The band of the bend of OH bonded to Si and Y (one mode per cell) at the reacting site before the step Y-O-H* + HfCl4 → Y-O-HfCl3* + HCl (earlier: YCp3 binds at O-H and loses Cp as CpH, then H2O replaces the grafted group's Cp with OH, releasing CpH (twice)) on SiO₂(101) (α-cristobalite, 4.9 single silanols/nm²) (1.6 nm² cell) was studied in PBEsol (remark: not checked against measurements; one OH had gained or lost an atom beforehand, which the equation doesn't show; rough, from few k-points), where its infrared intensity (per cell, summed over both in-plane directions) equals 99 km/mol.